{"formula": "Ba2NiRhO6", "sg": "Fm-3m", "case": "(110) surface, ending in 2 O over Ba2NiRhO2, from the bulk band edges", "xc": "hybrid DFT (HSE06)", "CBM depth below vacuum [eV]": 5.32}
{"formula": "F₃Nb₂O₂", "sg": "#15", "case": "(100) surface plane, terminated by a half-occupied layer of F, with F and Nb beneath, from the bulk band edges", "xc": "hybrid DFT (HSE06)", "CBM depth below vacuum [eV]": 4.99}
{"formula": "K₃NpO₄(OH)₂·2H₂O", "sg": "#14", "case": "(001) surface plane, O₂H-terminated, with H beneath, from the bulk band edges", "xc": "DFT (r2SCAN)", "CBM depth below vacuum [eV]": 4.11}
{"formula": "Ca₄O₉P₂", "sg": "#4", "case": "(100) surface plane, terminated by Ca (out of CaO), with Ca, O (out of CaO), 2 O and O beneath, from the bulk band edges", "xc": "hybrid DFT (HSE06)", "CBM depth below vacuum [eV]": -0.53}
{"formula": "Rb3Sb2Br9", "sg": "P-3m1", "case": "(10-10) surface, ending in 2 Br over RbSbBr, 2 Br and RbSbBr, from the bulk band edges", "xc": "r2SCAN+rVV10", "CBM depth below vacuum [eV]": 3.53}
{"formula": "AlFeRhTi", "sg": "#216", "case": "(100) surface plane, terminated by a half-occupied layer of FeRh, with TiAl beneath, from the bulk band edges", "xc": "hybrid DFT (HSE06)", "CBM depth below vacuum [eV]": 2.46}
{"formula": "tetradymite-type Sb2Te2Se", "sg": "R-3m", "case": "(01-18) surface, ending in Te over Sb, from the bulk band edges", "xc": "r2SCAN+rVV10", "CBM depth below vacuum [eV]": 4.40}
{"formula": "PSY", "sg": "#62", "case": "(100) surface plane, P-terminated, with YS beneath, from the bulk band edges", "xc": "hybrid DFT (HSE06)", "CBM depth below vacuum [eV]": 3.75}